| crystal | case | method | remark | result |
|---|---|---|---|---|
| Ru(0001) (clean surface) | reaction SiMe3(NMe2) → SiMe3* + NMe2* (SiMe3(NMe2) = (dimethylamino)trimethylsilane), in-plane cell area 1.01 nm² | optB88-vdW//r2SCAN+rVV10 | not checked against measurements | reaction energy (from the separated reactants to the adsorbed products, with the surface annealed) -1.57 eV |
| Mo(110) (clean surface) | reaction FC6H4NH2 → C6H5FN* + H* (by C-H scission), in-plane cell area 1.12 nm² | RPBE//r2SCAN+rVV10 | not checked against measurements | reaction energy (from the separated reactants to the adsorbed products) -1.06 eV |
| reaction Ir(MeCp)(cod)* → Ir(cyclo[CCH2CH2CHCHCH2CH2CH])(MeCp)* + H* on Ir(111) | cod: 1,5-cyclooctadiene | r2SCAN+rVV10//rev-vdW-DF2 | this method puts whole depositions too far uphill | reaction energy (each species adsorbed separately) -3.00 eV |
| amorphous SiO2 with 4.1 OH/nm² | reaction O-[C5H13O2Si]* + Hf(MeCp)2Me(OMe) → O-Hf(MeCp)2(OMe)* + [C5H13O2Si]Me (Hf(MeCp)2Me(OMe) = methoxo(methyl)bis(methylcyclopentadienyl)hafnium) at a full inhibitor layer of trimethoxy(propyl)silane (bound by Si(nPr)(OMe)3 + H* → SiC5H13O2* + CH4O; 2.8 per nm²), less one molecule per cell,, in-plane cell area 1.45 nm² | r2SCAN+rVV10 | not checked against measurements; one patch of a glass that a learned potential made; the separated products may be too high; the slab has a lower form | reaction energy (from the separated reactants to the separated products) -0.52 eV |
| reaction Rh(CH2CHCH2)* + H* → Rh* + CH3CHCH2* on Rh(111) | - | r2SCAN+rVV10//rev-vdW-DF2 | this method puts whole depositions too far uphill; the slab's lower magnetic state isn't used | reaction energy (each species adsorbed separately) 0.57 eV |